Calculated properties

Calculations on tetragonal (P4mm) PbZr₀.₅Ti₀.₅O₃(001) sandwiched between short-circuited Ag(001) electrodes (17 cation planes thick, ending in PbO, ordered alloy, fcc Ag strained to fit the film, single domain) with LDA on r2SCAN+rVV10 geometries (remark: the same calculation in r2SCAN+rVV10 missed its lab check; an interface reacted; includes any change in the interface's bonding) yield a change in the electron barrier on polarization switching (pointing away from the electrode minus toward it) of 0.36 eV. Calculations on the short-circuited TiN(111)/Pca2_1-ZrO₂(001)/TiN(111) heterostructure with each electrode terminated by its Ti plane (single-domain slab with 8 cation planes, rock-salt-structured TiN strained to match it, abrupt contacts, P = 0 for cubic fluorite) with LDA on r2SCAN+rVV10 geometries (remark: the same calculation in r2SCAN+rVV10 missed its lab check; a band edge is near the Fermi level in r2SCAN+rVV10, so carriers may spill into the film; includes any change in the interface's bonding) yield a change in the electron barrier on polarization switching (pointing away from the electrode minus toward it) of 0.47 eV. With TASK on r2SCAN+rVV10 geometries, we obtain for a metal-ferroelectric-metal stack of (111)-oriented Pca2_1 ZrO₂ and Mo(111) electrodes at zero bias (monodomain film of 6 cation layers, body-centered cubic molybdenum strained to match it, abrupt interfaces, cubic fluorite as the nonpolar reference) (remark: the same calculation in r2SCAN+rVV10 missed its lab check; the electrode is strained by up to 6.8%; includes any change in the interface's bonding) a change in the electron barrier on polarization switching (pointing away from the electrode minus toward it) of -0.41 eV. Calculations on a shorted capacitor of polar (Pca21) HfO2 (001) between NiO2-ended LaNiO3(001) electrodes (8 cation planes thick, cubic perovskite LaNiO3 strained to fit the film, abrupt single-domain model, polarization counted from cubic fluorite) with PBEsol with a finer k-mesh on r2SCAN+rVV10 geometries (remark: the same calculation in r2SCAN+rVV10 missed its lab check; the electrode is strained by up to 6.6%; an electrode reconstructed; a band edge is near the Fermi level in r2SCAN+rVV10, so carriers may spill into the film; includes any change in the interface's bonding) yield a change in the electron barrier on polarization switching (pointing away from the electrode minus toward it) of 0.18 eV. With RPBE on r2SCAN+rVV10 geometries, we obtain for a short-circuited Pt(111)/wurtzite Al₀.₆₇Sc₀.₃₃N(0001)/Pt(111) capacitor (single-domain film of 8 cation layers, minority cations ordered in zigzag chains, sharp interfaces, fcc Pt electrodes strained to the film lattice) (remark: the same calculation in r2SCAN+rVV10 missed its lab check; includes any change in the interface's bonding) a change in the electron barrier on polarization switching (pointing away from the electrode minus toward it) of -0.33 eV. With TASK on r2SCAN+rVV10 geometries, we obtain for a hexagonal wurtzite Al₀.₆₇Sc₀.₃₃N(0001) slab between the Ti-terminated (111) surfaces of two TiN electrodes shorted together (thickness = 6 cation planes, lower-concentration cation in ordered zigzag chains, misfit strain applied to the rock-salt TiN electrodes, abrupt interfaces and a single domain assumed) (remark: the same calculation in r2SCAN+rVV10 missed its lab check; the electrode is strained by up to 5.6%; the film is so thin that its interfaces distort its middle; includes any change in the interface's bonding) a change in the electron barrier on polarization switching (pointing away from the electrode minus toward it) of -1.48 eV. Calculations on tetragonal (P4mm) PbTiO₃(001) sandwiched between short-circuited Pt(001) electrodes (9 cation planes thick, ending in PbO, fcc Pt strained to fit the film, abrupt single-domain model) with RPBE on r2SCAN+rVV10 geometries (remark: the same calculation in r2SCAN+rVV10 missed its lab check; the film is so thin that its interfaces distort its middle; includes any change in the interface's bonding) yield a change in the electron barrier on polarization switching (pointing away from the electrode minus toward it) of 0.27 eV. With TASK on r2SCAN+rVV10 geometries, we obtain for a shorted capacitor of tetragonal (P4mm) BaTiO3 (001) between Ru-ended RuAl(001) electrodes (17 cation planes thick, ending in TiO2, CsCl-type RuAl strained to fit the film, abrupt single-domain model) (remark: the same calculation in r2SCAN+rVV10 missed its lab check; the electrode is strained by up to 5.9%; carriers spilled into the film in r2SCAN+rVV10, so barriers and fields reflect a pinned band edge, not the interface; includes any change in the interface's bonding) a change in the electron barrier on polarization switching (pointing away from the electrode minus toward it) of 0.76 eV. With TASK on r2SCAN+rVV10 geometries, we obtain for the short-circuited MoN(0001)/Pca2_1-HfO₂(111)/MoN(0001) heterostructure with each electrode terminated by its Mo plane (thickness 6 cation planes, NiAs-structured MoN strained in plane to the ferroelectric, atomically sharp interfaces, monodomain, polarization with respect to the cubic fluorite phase) (remark: the same calculation in r2SCAN+rVV10 missed its lab check; the electrode is strained by up to 5.9%; includes any change in the interface's bonding) a change in the electron barrier on polarization switching (pointing away from the electrode minus toward it) of 0.12 eV. With RPBE on r2SCAN+rVV10 geometries, we obtain for a (0001) slab of Al₀.₆₇Sc₀.₃₃N in the wurtzite structure between the RuO₂ faces of shorted SrRuO₃(001) electrodes (8 cation planes thick, ordered alloy with zigzag chains of the rarer cation, cubic perovskite SrRuO3 strained to fit the film, single domain) (remark: the same calculation in r2SCAN+rVV10 missed its lab check; the electrode is strained by up to 6.2%; an electrode reconstructed; an interface reacted; a band edge is near the Fermi level in r2SCAN+rVV10, so carriers may spill into the film; includes any change in the interface's bonding) a change in the electron barrier on polarization switching (pointing away from the electrode minus toward it) of 1.25 eV. With RPBE on r2SCAN+rVV10 geometries, we obtain for a short-circuited Mo(110)/Hf₀.₅Zr₀.₅O₂(001)/Mo(110) capacitor with a polar Pca2_1 film (8 cation planes thick, ordered alloy, bcc Mo strained to fit the film, abrupt single-domain model, polarization counted from cubic fluorite, with Y in place of all the outermost cations and 1/2 O removed for each outermost cation at its top interface, at the bottom electrode) (remark: the same calculation in r2SCAN+rVV10 missed its lab check; includes any change in the interface's bonding) a change in the electron barrier on polarization switching (pointing away from the electrode minus toward it) of 0.13 eV. Calculations on a shorted metal/GaN/metal structure ((0001)-oriented wurtzite film, Zr(0001) electrodes) (8 cation planes thick, hcp Zr strained to fit the film, single domain) with LDA on r2SCAN+rVV10 geometries (remark: the same calculation in r2SCAN+rVV10 missed its lab check; an electrode reconstructed; an interface reacted; includes any change in the interface's bonding) yield a change in the electron barrier on polarization switching (pointing away from the electrode minus toward it) of -1.17 eV.